DFT results

When CdZnO2 in R3m (+1% biaxial strain in the (0001) plane) is calculated with GGA-PBE, the lowest optical phonon frequency at Γ (imaginary shown as negative) is 63.55 1/cm.
When CdZnSn2O6 in R3 is calculated with GGA-PBEsol, the lowest optical phonon frequency at Γ (imaginary shown as negative) is 109.0 1/cm.
We ran GFN1-xTB (tight binding) on InGa4BN6 in Cm and found that its lowest optical phonon frequency at Γ (imaginary shown as negative) is -390.9 1/cm.
We ran GGA-PBE on Rb2NiTe2 in Immm (-2% uniaxial strain along [010]) and found that its lowest optical phonon frequency at Γ (imaginary shown as negative) is 43.13 1/cm.
When BN (boron nitride) in Fmm2 (-2.4% biaxial strain in the (010) plane) is calculated with GFN1-xTB (tight binding), the lowest optical phonon frequency at Γ (imaginary shown as negative) is 598.7 1/cm.
When Cs2NaCl3 in P-3m1 is calculated with RPBE+D3, the lowest optical phonon frequency at Γ (imaginary shown as negative) is 41.86 1/cm.
When orthorhombic barium metatitanate is calculated with GGA-PBE (remark: doubtful), the lowest optical phonon frequency at Γ (imaginary shown as negative) is -50.60 1/cm.
When AgAlO2 (silver aluminium oxide) in P3m1 (on the lattice of AgGaO2) is calculated with DFT-LDA, the lowest optical phonon frequency at Γ (imaginary shown as negative) is 55.70 1/cm.
When Y2InN3 in P-3m1 is calculated with GGA-PBE, the lowest optical phonon frequency at Γ (imaginary shown as negative) is 90.44 1/cm, the mean electronic dielectric constant ε_∞ is 9.094 and the mean long-wavelength refractive index is 3.016.
When orthorhombic tridymite (silicon(IV) oxide) in C2221 (+2% biaxial strain in the (001) plane) is calculated with non-SCC DFTB (tight binding), the lowest optical phonon frequency at Γ (imaginary shown as negative) is 52.88 1/cm.
We ran GFN1-xTB (tight binding) on zinc-blende AlP in F-43m (+2.4% uniaxial strain along [110]) and found that its lowest optical phonon frequency at Γ (imaginary shown as negative) is 352.8 1/cm.
We ran GFN1-xTB (tight binding) on CuPt-ordered GaAlAs2 (-3% uniaxial strain along [0001]) and found that its lowest optical phonon frequency at Γ (imaginary shown as negative) is 39.28 1/cm.
We ran GGA-PBEsol on RuAsP in Pmn21 (-2.25% uniaxial strain along [001]) and found that its lowest optical phonon frequency at Γ (imaginary shown as negative) is 133.5 1/cm.
We ran GGA-PBEsol on RbIn3Se2 in P6/mmm and found that its lowest optical phonon frequency at Γ (imaginary shown as negative) is -49.28 1/cm.
We ran MACE-MPA-0+D3(BJ) (machine-learned potential) on Zn4GeSi3As8 in P-4 and found that its lowest optical phonon frequency at Γ (imaginary shown as negative) is 61.06 1/cm.
We ran GGA-PBEsol on ilmenite-type calcium metastannate and found that its lowest optical phonon frequency at Γ (imaginary shown as negative) is 151.8 1/cm, its mean electronic dielectric constant ε_∞ is 3.887, its mean long-wavelength refractive index is 1.971 and its birefringence (n_e − n_o) is -0.093.
When NbFeSb (niobium iron antimonide) in F-43m is calculated with MACE-MPA-0+D3(BJ) (machine-learned potential), the lowest optical phonon frequency at Γ (imaginary shown as negative) is 198.1 1/cm.
When Ti2Ga in P63/mmc (at 5 GPa) is calculated with PET-OMat-S (machine-learned potential), the lowest optical phonon frequency at Γ (imaginary shown as negative) is 88.52 1/cm.
We ran GGA-PBE on HfSnO4 in Cmmm (+1% uniaxial strain along [001], other dimensions held) and found that its lowest optical phonon frequency at Γ (imaginary shown as negative) is 114.6 1/cm.
In experiments on unstrained Mg2TiO4 (cubic, Fd-3m), the refractive index is 1.959 (at 589 nm). We ran PBEsol+D3(BJ) on Mg2TiO4 (dimagnesium titanate) in Fd-3m (on the lattice of Mg2SiO4) and found that its lowest optical phonon frequency at Γ (imaginary shown as negative) is 198.8 1/cm, its mean electronic dielectric constant ε_∞ is 3.824, its mean long-wavelength refractive index is 1.956 and its birefringence (n_e − n_o) is 0.000.
We ran SevenNet-l3i5 (machine-learned potential) on Cd5ZnS5Se in P2 and found that its lowest optical phonon frequency at Γ (imaginary shown as negative) is 43.82 1/cm.
When GeNbCSn in Pmm2 is calculated with PET-OMat-S (machine-learned potential) (remark: doubtful: it relaxed to a cell whose proportions differ from the given one's by over 8%), the lowest optical phonon frequency at Γ (imaginary shown as negative) is 44.46 1/cm.
We ran r²SCAN on anatase hafnium(IV) oxide and found that its lowest optical phonon frequency at Γ (imaginary shown as negative) is 120.6 1/cm.
When Y2Ga3N5 in I4/mmm (on the lattice of Y2Sc3N5) is calculated with MACE-MPA-0 (machine-learned potential), the lowest optical phonon frequency at Γ (imaginary shown as negative) is -318.6 1/cm.